At the DFT-HSE06 level, Cu₂SrO₂ in I4₁/amd (uniaxial [110] strain of -0.8%) shows a computed band gap Eg of 3.1 eV. As measured, unstrained Cu2SrO2 (tetragonal, I41/amd) has a band gap of 3.3 eV (direct).